[PET-MAD-S 1.6 (machine-learned potential)] Ti2CSn MAX phase (space group P63/mmc), +4.5% shear strain between [0001] and [1-100]: strain-induced change in total energy = 8.340 meV/atom, tangential stress = 3.887 GPa